DFT results

Compound, Symmetry, Theory, Remark, Result
cubic AlCu₄Sc, F4̄3m, WC, without LO-TO splitting, highest-frequency Γ mode without LO–TO splitting 361 cm-1
monoclinic K₂SSe₃Y₂, Cm, DFT (r2SCAN), -, mean separation ⟨d⟩ between sulfur and its 3 closest neighbors 2.780 Å; mean separation ⟨d⟩ between selenium and its 3 closest neighbors 2.884 Å